DFT results

Cs2FeCrS4 (space group Imm2)
functional: DFT-r2SCAN
remark: the magnetic order is undecided
largest local moment: 3.21 Bohr magnetons
net magnetization: 0.00 T

Cr2TiO6 (space group Fddd)
functional: DFT-PBE
largest local moment: 1.69 Bohr magnetons
net magnetization: 0.47 T
absolute spin polarisation at the Fermi level: 100 %
energy of the lowest non-ferromagnetic order relative to the ferromagnetic state: 50 meV per magnetic atom

Al2CrTe4 (space group I4/m)
functional: DFT-r2SCAN
largest local moment: 3.80 Bohr magnetons
net magnetization: 0.21 T
energy of the lowest non-ferromagnetic order relative to the ferromagnetic state: 2 meV per magnetic atom

SrMnGeSi (space group I-4m2)
functional: DFT-r2SCAN
largest local moment: 3.87 Bohr magnetons
net magnetization: 0.00 T
absolute spin polarisation at the Fermi level: 4 %
energy of the lowest non-ferromagnetic order relative to the ferromagnetic state: -167 meV per magnetic atom

Eu2(PO4)Cl (space group R3m)
functional: r2SCAN+rVV10
largest local moment: 6.77 Bohr magnetons
net magnetization: 1.31 T
energy of the lowest non-ferromagnetic order relative to the ferromagnetic state: 5 meV per magnetic atom

Mn2VO4 (space group Imma)
functional: r2SCAN+U
largest local moment: 4.01 Bohr magnetons
net magnetization: 0.00 T
energy of the lowest non-ferromagnetic order relative to the ferromagnetic state: -23 meV per magnetic atom

Ba3Yb2O5Cl2 (space group I4/mmm)
functional: r2SCAN+rVV10
remark: the magnetic order is undecided
largest local moment: 0.92 Bohr magnetons
net magnetization: 0.00 T
energy of the lowest non-ferromagnetic order relative to the ferromagnetic state: -1 meV per magnetic atom

Fe2VO5 (space group C2/m)
functional: r2SCAN+rVV10
largest local moment: 3.54 Bohr magnetons
net magnetization: 0.05 T
absolute spin polarisation at the Fermi level: 16 %
energy of the lowest non-ferromagnetic order relative to the ferromagnetic state: -47 meV per magnetic atom

MnSbO4 (space group P-1)
functional: r2SCAN+rVV10
largest local moment: 3.23 Bohr magnetons
net magnetization: 0.00 T
energy of the lowest non-ferromagnetic order relative to the ferromagnetic state: -27 meV per magnetic atom

Li3Fe2CrO6 (space group C2/m)
functional: r2SCAN+U
largest local moment: 3.98 Bohr magnetons
net magnetization: 0.00 T
energy of the lowest non-ferromagnetic order relative to the ferromagnetic state: -33 meV per magnetic atom

Cd3CoO5 (space group P4/nmm)
functional: r2SCAN+U
largest local moment: 2.97 Bohr magnetons
net magnetization: 0.00 T
energy of the lowest non-ferromagnetic order relative to the ferromagnetic state: -89 meV per magnetic atom

PbMnI4 (space group P2/m)
functional: r2SCAN+rVV10
largest local moment: 4.57 Bohr magnetons
net magnetization: 0.00 T
energy of the lowest non-ferromagnetic order relative to the ferromagnetic state: -2 meV per magnetic atom